## Mo2Se3Te in P-1, P-1 order with 46% unlike pairs
rVV10 results
bulk modulus B: 46 GPa